First-principles data

Task: estimate the r2SCAN+rVV10 result for a free-standing (101) film of 6 cation layers cut from tetragonal (P42/nmc) HfO2 (indexed on a 3.6 × 3.6 × 5.2 Å cell, bare, doped with 1 Zr for Hf per 45 Å² cell, dopants in the second cation layer) (remark: not checked against measurements; the doped film is only metastable).
Answer: ⟨ECoN⟩ of Zr 7.2, avg. bond length (Zr) 2.168 Å, mean Bader charge q_B of zirconium 2.70 e and bond-vector change averaged over bonds far from the dopants 0.01 Å